Calculated properties

formula  symmetry  case  method  remark  result
Ni9Al3C  No. 123  -  r²SCAN+rVV10+SOC  -  DOS within ~0.4 eV of EF 0.577 states/eV per atom
K2PbSSe  No. 2  -  HISS  -  calculated widest DOS gap near the Fermi level EF 1.892 eV; calculated E_LUMO − E_HOMO 1.892 eV
TaTiRu4Rh2Al4  No. 107  -  MACE-MPA-0 (machine-learned potential)  -  compression modulus 212 GPa
L12 NbRh3  -  point defect Si_Rh, 8.33% Si  GGA-PBEsol  -  cell parameter a 3.843 Å; average of the 12 shortest interatomic distances from the doping site 2.715 Å; relative variation of the volume per atom -0.229 %
MgScPt  No. 157  point defect Cd_Mg, 1 in 9  r²SCAN  -  energy of substitution 0.29 eV
Ca3Cu2O5  Immm  (010) surface, 3.8 Å film  WC  -  electron affinity (EA) 3.89 eV
Co3PdZr2Si4  No. 21  -  MS-B86bl  -  formation energy -0.78 eV atom⁻¹
Hf3TiS5Se3  -  point defect V_Se× (site 1 of 3) in a sheet, 36-atom cell, from the pure elements  GGA-PBEsol  -  E_form 2.01 eV
Cr2Rh2C  -  (10-11) film, about 9 Å thick (on the ordered crystal's own axes), with Fe for the outermost Cr  r²SCAN  doubtful  work function 4.73 eV
BaSrTiRuO6  No. 216  -  SevenNet-0 (machine-learned potential)  -  compression modulus 153 GPa
pseudobrookite-type aluminum titanate  -  point defect Ta_Ti, 1 in 6  PET-OMat-S+D3(BJ) (machine-learned potential)  -  energy of substitution 1.09 eV
TaW3S5Se3  No. 1  point defect V_Se× (site 1 of 3), 24-atom cell  N12  -  DOS within ~0.4 eV of EF 0.326 states/eV per atom